Compound  Space group  Case  Method  Remark  Result  measured
O6Si2Ti  C222  -  mBJ  -  directionally averaged hole effective mass (harmonic mean) 2.801 m₀  -
anatase (O2Ti)  -  -  r²SCAN  -  directionally averaged hole effective mass (harmonic mean) 1.468 m₀  hole mass 0.8 m_e (anatase, 298 K)
Cd4S2SeTe  P3m1  -  SCAN  doubtful: the gap is so narrow that the bands may be inverted  directionally averaged hole effective mass (harmonic mean) 0.217 m₀  -
MgO3Si  Cm  at 2.5 GPa  PBEsol  doubtful  directionally averaged hole effective mass (harmonic mean) 1.584 m₀  -
Ge4S2SeTe  Pm  -1% biaxial strain in the (001) plane  rev-vdW-DF2  -  directionally averaged hole effective mass (harmonic mean) 0.538 m₀; total energy per atom referenced to zero strain 1.365 meV atom⁻¹; mean biaxial stress (tension positive) -0.922 GPa  -
glaserite-type K3NaO8Se2  P-3m1  -1.5% uniaxial strain along [1-100]  r²SCAN  doubtful  directionally averaged hole effective mass (harmonic mean) 3.095 m₀  -
Sr2BN2Br  R-3m  -3% biaxial strain in the (0001) plane  PBEsol  doubtful  directionally averaged hole effective mass (harmonic mean) 2.983 m₀  -
O4SiTi  Cmmm  -  PBEsol  -  directionally averaged hole effective mass (harmonic mean) 1.733 m₀  -
Pb6S5Se  C2/m  +0.75% biaxial strain in the (010) plane  PBE  doubtful  directionally averaged hole effective mass (harmonic mean) 0.150 m₀  -
C6Si5Sn  P3m1  -3.6% biaxial strain in the (10-10) plane, other dimensions held  GFN1-xTB (tight binding)  -  directionally averaged hole effective mass (harmonic mean) 1.231 m₀; total energy per atom referenced to zero strain 50.23 meV atom⁻¹; mean biaxial stress (tension positive) -20.85 GPa  -
BaAlGaO3H2  P-62c  -  AM05  -  directionally averaged hole effective mass (harmonic mean) 1.141 m₀  -
Al2B3GaN6  Cm  -1.5% uniaxial strain along [100]  PBEsol  -  directionally averaged hole effective mass (harmonic mean) 0.828 m₀; total energy per atom referenced to zero strain 2.610 meV atom⁻¹; tension-positive uniaxial stress -6.727 GPa  -